DFT results

| Compound | Method | Remark | Shortest distance to an Ta atom at the transition state of the lowest-barrier hop [Å] | Vertical distance above the clean surface's outermost atom at the saddle of the minimum-barrier hop [Å] | Bader charge at the transition state for the most favourable hop [e] | Magnitude of the adatom's Hirshfeld spin moment at the transition state of the lowest-barrier hop [μ_B] |
|---|---|---|---|---|---|---|
| isolated Co adatom on Ta(110) with 25% Cu in the top layer | r²SCAN+rVV10 | functionals disagree on its spin; the added element's arrangement is assumed | 2.42 | 1.87 | -0.40 | 1.85 |